La8Cu2Ag [C2/m]; r2SCAN; minimum first-shell distance around La: 2.834 Å; longest center-to-vertex distance in the La coordination polyhedron: 3.866 Å
La4Rh2Cu3Au [Cm]; PBEsol; minimum first-shell distance around La: 2.809 Å; longest center-to-vertex distance in the La coordination polyhedron: 3.347 Å
La4CuO7 [C2/m]; r2SCAN; minimum first-shell distance around La: 2.284 Å; longest center-to-vertex distance in the La coordination polyhedron: 2.876 Å
La2Au4Zn2AlGa [C222], +1.8% shear strain between [100] and [010]; r2SCAN (remark: doubtful: the k-mesh, or the interpolation on it, may be too coarse); minimum first-shell distance around La: 3.340 Å